crystal; symmetry; functional; result
Fr3K2AgSb2; R-3m; r²SCAN; "a 6.350 Å; c-axis lattice parameter 29.78 Å"
Y₃GaO (yttrium gallium oxide); Pm3̄m; r²SCAN; a 4.688 Å